## gaseous CHClBr2, name: dibromochloromethane
ωB97X-D3(BJ) results
d(C–H): 1.083 Å
d(C–Cl): 1.751 Å
center–ligand internuclear distance R(C–Br): 1.919 Å
θ(Br–C–Br): 111 °
bromine–carbon–chlorine angle: 111 °
bromine–carbon–hydrogen angle: 107 °

## the reactant complex of the gas-phase abstraction Mo(PhEt)2 + OH → Mo(cyclo[C(CHCH3)CHCHCHCHCH])(PhEt) + H2O, doublet; PhEt: ethylbenzene
ωB97X-D3(BJ) results
carbon–hydrogen distance for the bond that the reaction cleaves: 1.11 Å
Mayer bond order for the carbon–hydrogen bond that undergoes cleavage in the reaction: 0.90
O-H bond distance (bond that forms during the reaction): 2.24 Å
Mayer bond order for the oxygen–hydrogen bond established in the course of the reaction: 0.09

## gaseous CH2Cl2, name: dichloromethane
ωB97X-D3(BJ) results
center–ligand internuclear distance R(C–H): 1.085 Å
center–ligand internuclear distance R(C–Cl): 1.764 Å
θ(Cl–C–Cl): 112 °
chlorine–carbon–hydrogen angle: 108 °
θ(H–C–H): 111 °

## reactant complex of the gas-phase abstraction Pt(MeCp)(CH3)3 + OH → Pt(cyclo[C(CH2)CHCHCHCH])(CH3)3 + H2O, doublet
ωB97X-D3(BJ) results
carbon–hydrogen distance for the bond that the reaction cleaves: 1.10 Å
Mayer bond order for the carbon–hydrogen bond that undergoes cleavage in the reaction: 0.96
O-H bond distance (bond that forms during the reaction): 2.74 Å
Mayer bond order for the oxygen–hydrogen bond established in the course of the reaction: 0.00

## the gas-phase abstraction Ir(MeCp)(chd) + OH → Ir(cyclo[C(CH2)CHCHCHCH])(chd) + H2O, chd: 1,3-cyclohexadiene
ωB97X-D3(BJ) results
first reactant's reacting C–H bond length: 1.10 Å
BO_Mayer(C–H) of the reacting bond in reactant 1: 0.96
q(Ir) (Hirshfeld, reactant 1): 0.15 e
Hirshfeld partial charge on C at the reaction center of the first reactant: -0.11 e

## the gas-phase abstraction SiH2(CH3)2 + OH → SiH2(CH2)(CH3) + H2O
ωB97X-D3(BJ) results
first reactant's reacting C–H bond length: 1.10 Å
BO_Mayer(C–H) of the reacting bond in reactant 1: 0.94
Hirshfeld partial charge on C at the reaction center of the first reactant: -0.24 e

## prereactive complex in the gas-phase abstraction reaction of In(CH₃)₃ with OH forming In(CH₂)(CH₃)₂ and H₂O, doublet
ωB97X-D3(BJ) results
carbon–hydrogen distance for the bond that the reaction cleaves: 1.09 Å
Mayer bond order for the carbon–hydrogen bond that undergoes cleavage in the reaction: 0.95
O-H bond distance (bond that forms during the reaction): 2.84 Å
Mayer bond order for the oxygen–hydrogen bond established in the course of the reaction: 0.00

## gaseous C2H2
PBE0-D3(BJ) results
C–H distance: 1.06 Å
C-C distance: 1.20 Å

## gas-phase abstraction Rh(acac)3 + H → Rh(CH3C(O)CHC(CH2)O)(acac)2 + H2, acac: acetylacetonate
ωB97X-D3(BJ) results
first reactant's reacting C–H bond length: 1.10 Å
BO_Mayer(C–H) of the reacting bond in reactant 1: 0.96
q(Rh) (Hirshfeld, reactant 1): 0.56 e
Hirshfeld partial charge on C at the reaction center of the first reactant: -0.11 e

## gaseous CHClI2, name: chlorodiiodomethane
ωB97X-D3(BJ) results
d(C–H): 1.083 Å
d(C–Cl): 1.753 Å
center–ligand internuclear distance R(C–I): 2.115 Å
chlorine–carbon–hydrogen angle: 108 °
chlorine–carbon–iodine angle: 112 °
hydrogen–carbon–iodine angle: 107 °